Calculations on a free-standing (100) film of 6 cation layers cut from polar orthorhombic (Pca21) HfO2 (polar axis c, 1×2 cell, bare, doped with 1 La for Hf and 1 interstitial H per 51 Å² cell, dopants in the outermost cation layer) with r2SCAN on r2SCAN+rVV10 geometries (remark: the same calculation in r2SCAN+rVV10 missed its lab check; the doped film is only metastable; the doped film is only metastable with the dopants in the middle) yield a relative energy of La at this site vs. the film center (negative if more stable here) of -2.811 eV per La.